Q: What does PET-OMat-S (machine-learned potential) give for HgGeS [P3m1, No. 156]?
A: The volume per atom is 28.5 A^3/atom.

Q: What does r²SCAN+rVV10 give for CsBr2F [P4/mmm]?
A: The volume per atom is 32.1 A^3/atom.

Q: What does r2SCAN give for Mg2PdAu6 [C2/m, No. 12]?
A: The volume per atom is 17.0 A^3/atom.

Task: estimate the r2SCAN result for Nb4VRu [P4/mmm, No. 123].
Answer: volume per atom 16.5 A^3/atom

Q: What does r2SCAN give for InCuHfSe3 [P2_1/m, No. 11]?
A: The volume per atom is 24.3 A^3/atom.

Task: estimate the HSE06 result for CaMgS2 [Cmcm, No. 63].
Answer: volume per atom 22.3 A^3/atom

Q: What does SevenNet-0+D3(BJ) (machine-learned potential) give for ScSi2TaO8 [I-4m2]?
A: The volume per atom is 10.5 A^3/atom.

Q: What does PET-OMat-S (machine-learned potential) give for Ni5AuIn2 [I4/mmm, No. 139]?
A: The volume per atom is 14.0 A^3/atom.

Task: estimate the r2SCAN result for Mo2WPt6Ni3 [Cmmm, No. 65].
Answer: volume per atom 14.1 A^3/atom

Q: What does MACE-MPA-0 (machine-learned potential) give for MnRu2As [Fm-3m, No. 225]?
A: The volume per atom is 13.8 A^3/atom.

Task: estimate the BLYP result for La3Al2Ga2 [Immm, No. 71].
Answer: volume per atom 28.8 A^3/atom

Task: estimate the PET-OMAD-S (machine-learned potential) result for Ti4Ta2MoWAl16 [Pm] (remark: doubtful: the cells may differ in a second way, such as a distortion that only some of them made, so their differences needn't come from the stated change).
Answer: volume per atom 15.4 A^3/atom